{"formula": "Zn3Au3Ti", "sg": "R-3", "xc": "MACE-MPA-0 (machine-learned potential)", "second-order elastic constant C44 [GPa]": 26.22, "νH": 0.391, "polycrystalline longitudinal elastic wave velocity vl [km s⁻¹]": 3.386, "transverse wave speed cT in a polycrystalline solid [km s⁻¹]": 1.435, "Debye temperature from elastic constants [K]": 186.4}
{"formula": "NbZr3HfN5", "sg": "I4mm", "xc": "PBEsol", "second-order elastic constant C44 [GPa]": 117.8, "νH": 0.262, "polycrystalline longitudinal elastic wave velocity vl [km s⁻¹]": 7.457, "transverse wave speed cT in a polycrystalline solid [km s⁻¹]": 4.238, "Debye temperature from elastic constants [K]": 622.1}
{"formula": "Y2PdAg", "sg": "P4/mmm", "xc": "PET-MAD-S 1.6 (machine-learned potential)", "second-order elastic constant C44 [GPa]": 27.67, "νH": 0.327, "polycrystalline longitudinal elastic wave velocity vl [km s⁻¹]": 3.881, "transverse wave speed cT in a polycrystalline solid [km s⁻¹]": 1.969, "Debye temperature from elastic constants [K]": 232.2}
{"formula": "ordered K2Mg0.5Cd0.5Sn", "sg": "P-6m2", "xc": "PBEsol", "second-order elastic constant C44 [GPa]": 9.72, "νH": 0.193, "polycrystalline longitudinal elastic wave velocity vl [km s⁻¹]": 3.059, "transverse wave speed cT in a polycrystalline solid [km s⁻¹]": 1.887, "Debye temperature from elastic constants [K]": 188.9}